Compound	Symmetry	Case	Functional	Remark	Smallest-magnitude principal value of the ⁶⁹Ga hyperfine tensor [MHz]	Middle principal value of A(⁶⁹Ga) by magnitude [MHz]	⁶⁹Ga principal hyperfine coupling constant (largest in magnitude) [MHz]
InGaZnO<sub>4</sub>	P2/m, no. 10	Ga-vacancy pair (GaZn–VIn), Ga and Zn ordered in rows, charge -1, spin 1/2, on the In site with 6 O at a mean 2.19 Å, about Cs symmetry, nucleus: Ga with 5 O at 1.85 to 2.17 Å, 4.63 Å from the atom with the most spin, mean of 2 alike	HSE	the isotropic part lacks core polarization	-2.30	-3.01	-3.10
GaN	-	substitutional Sb on the Ga site (SbGa), charge +1, spin 1/2, about C3v symmetry, nucleus: Ga with 4 N at 1.92 to 1.97 Å, 3.88 Å from the atom with the most spin, mean of 6 alike	HSE	the isotropic part lacks core polarization	-6.66	-7.90	-8.04
beta-Ga<sub>2</sub>O<sub>3</sub>	C2/m, no. 12	F-vacancy pair (FO–VGa), charge 0, spin 1, on the Ga site with 4 O at a mean 1.84 Å and the O site with 3 Ga at a mean 1.91 Å, about C1 symmetry, nucleus: Ga with 6 O at 1.92 to 2.10 Å, 1.98 Å from the atom with the most spin, mean of 2 alike	HSE	the isotropic part lacks core polarization	-41.2	-41.6	-42.6
zinc-blende GaP	F-43m	vacancy of Ga, charge -1, spin 1, about C3v symmetry, nucleus: Ga with 4 P at 2.36 to 2.39 Å, 2.36 Å from the atom with the most spin, mean of 6 alike	HSE	the isotropic part lacks core polarization	-4.98	-13.0	-14.5
GaAs	-	O-vacancy pair (OAs–VGa), charge -1, spin 1/2, about Cs symmetry, nucleus: Ga with 4 As at 2.43 to 2.48 Å, 2.43 Å from the atom with the most spin, mean of 2 alike	HSE	rough, as it's sensitive to the k-mesh; the isotropic part lacks core polarization	-29.8	-35.8	-37.5